DFT results

Formula; Case; Method; Remark; Result
baddeleyite-type hafnium(IV) oxide; interstitial oxygen, net charge +2 e; r²SCAN; such values missed their lab check; "initial-state O 1s binding-energy shift from the perfect crystal (one atom 2.8 Å from the defect's centre) 0.44 eV; initial-state O 1s binding-energy shift from the perfect crystal (one atom 3.0 Å from the defect's centre, the lower in value of 2 sorts there) 0.51 eV; initial-state O 1s binding-energy shift from the perfect crystal (one atom 3.0 Å from the defect's centre, the higher in value of 2 sorts there) 0.66 eV; initial-state O 1s binding-energy shift from the perfect crystal (one atom 3.2 Å from the defect's centre, the lower in value of 2 sorts there) 0.40 eV; initial-state O 1s binding-energy shift from the perfect crystal (one atom 3.2 Å from the defect's centre, the higher in value of 2 sorts there) 0.50 eV; initial-state O 1s binding-energy shift from the perfect crystal (one atom 3.9 Å from the defect's centre) 0.67 eV"
reaction Ru(C6H6)(chd)(g) + 1/2 O2(g) → Ru(s) + 2 C6H6(g) + H2O(g); chd: 1,3-cyclohexadiene; r2SCAN+rVV10//rev-vdW-DF2; this method missed its lab check, putting depositions too far uphill; "electronic reaction energy -3.37 eV; reaction free energy with each gas at 1 bar (200 °C) -4.46 eV; reaction free energy with each gas at 1 bar (300 °C) -4.68 eV; reaction free energy with each gas at 1 bar (400 °C) -4.90 eV"
gaseous MoCpBr; name: bromo(cyclopentadienyl)molybdenum; ωB97M-V//ωB97X-D3(BJ); -; "change in the cation's energy on relaxing from the neutral's geometry -0.23 eV; change in the anion's energy on relaxing from the neutral's geometry -0.03 eV"
amorphous InGaZnO4 (cooled at 3 K/ps); "O atom (bonded to 1 In, 1 Ga and 1 Zn; 3.43 Å from the defect) at interstitial H (charge -1; as a hydroxyl; nearest metals Zn at 2.5 Å, Zn at 2.6 Å, Ga at 2.7 Å, Zn at 2.8 Å and Ga at 3.2 Å)"; r²SCAN; "such values missed their lab check; a learned potential made the glass; metals trap two of the electrons, and in HSE06 such forms are almost never as stable as charge +1; includes a lasting rearrangement of the glass"; "quadrupole coupling C_Q of ¹⁷O 4.91 MHz; field-gradient asymmetry η 0.27"
pristine Cu(111); "reaction Hf(MeCp)2Me(OMe) → C14H19HfO* + H* (by C-H scission; Hf(MeCp)2Me(OMe) = methoxo(methyl)bis(methylcyclopentadienyl)hafnium), 1.48 nm² surface unit cell"; r2SCAN+rVV10; this method missed its lab check on barriers; "activation barrier (from the adsorbed state) 1.13 eV; transition-state energy (relative to the separated reactants) -0.05 eV"
a-InGaZnO (In:Ga:Zn = 1:3:6); "O atom (bonded to 2 Ga and 1 Zn; 3.10 Å from the defect) at interstitial H (charge -1; as H on metal; nearest metals Zn at 1.6 Å, Ga at 2.4 Å, Zn at 2.8 Å, Zn at 2.9 Å and Zn at 3.0 Å)"; HSE06 on r2SCAN geometries; "such values missed their lab check; a learned potential made the glass; usually not the lowest form at this charge"; quadrupole coupling C_Q of ¹⁷O 5.52 MHz
SnEt4 adsorbed on hydroxylated α-Al2O3(0001), with 15.3 bridging OH per nm²; associative (non-dissociative) adsorption at 0.73 nm⁻²; r2SCAN+rVV10; not checked against measurements; adsorption energy (negative if bound) -0.78 eV
(334) symmetric tilt boundary between bcc Ta grains with a Σ17 misorientation about [1-10]; -; r²SCAN; "a lower structure may exist; may depend on the cell's size"; radius of the largest interstitial hole, to the nearest nucleus 2.11 Å
the transition state of the gas-phase reaction Si(CH3)3(OCH3) + cyclo[OSiH2OSiH2OSiH2] → Si(CH3)3(OSiH2OSiH2OSiH2OCH3); "singlet path; second reactant: a molecular model of a siloxane ring of three Si; surface modeled: silica"; ωB97X-D3(BJ); -; "Si-O distance (longer forming bond) 1.86 Å; Si-O Mayer bond order (longer forming bond) 0.63"
N in an interstitial site at the commensurate Al3Sc(111)/low-quartz SiO2(0001) interface with O termination on the SiO2 side; one solute per 0.87 nm² of interface, lattice-matched at 3:4 surface cells with a 30° twist, mismatch strain of 1.7% and 1.7% taken up by SiO2; PBEsol; "the same calculation in r2SCAN missed its lab check; an idealized interface, with no sites tried inside the SiO2; the partner has distorted; a lower structure may exist; the conductor would break within itself first; the fracture surfaces are metastable; the bare oxygen-rich face may have a lower form"; Rice-Wang change in the work of separation per solute atom (negative if embrittling) (solute on the Al3Sc fracture surface) 0.52 eV
reaction Mo(PhMe)2(g) + 14 H2O(g) → Mo(s) + 14 CO(g) + 22 H2(g); -; CCSD(T) with measured sublimation enthalpies; -; reaction enthalpy at 298 K 16.37 eV
methylated amorphous SiO2 (a model of SiOCH), with 2.8 Si-CH3 and 1.4 OH per nm²; reaction O-H* + BuCN → O-(BuCN·H)* (BuCN = pentanenitrile), 1.45 nm² cell, gas at 10 Pa; transition-state theory on ωB97M-V//r2SCAN+rVV10; "r2SCAN+rVV10 missed its lab check on sticking probabilities; one patch of a glass that a learned potential made; the slab may have a lower form"; "Arrhenius activation energy of the reaction from the adsorbed state (250 °C) 2.28 eV; log10 of the rate constant of the reaction from the adsorbed state in s⁻¹ (250 °C) -9.5; log10 of the reverse rate constant in s⁻¹ (250 °C) -4.8; log10 of the forward rate per site in s⁻¹, ignoring the reverse reaction (250 °C) -14.6"